DFT results

crystal  space group  system  theory  remark  result
CaHf2O5  #63  -  SevenNet-l3i5 (machine-learned potential)  -  K_0 146 GPa
Hg4S2SeTe  P3m1  -  PBE0  doubtful: the run may have ended in a false, metastable or unconverged electronic or spin state  theoretical E_g 0.77 eV
SrTi2ZrO6  P4/mmm  -  PBEsol  -  density of states within about 0.2 eV of the Fermi energy 0.506 states/eV per atom
Cr2PbGeI2  -  ultrathin sheet, +0.5% in-plane biaxial strain  PBE  -  highest spin magnetic moment among all atomic sites 3.925 Bohr magnetons; ΔE vs. the undeformed cell 0.080 meV per atom; average in-plane stress (tensile positive) 0.297 N/m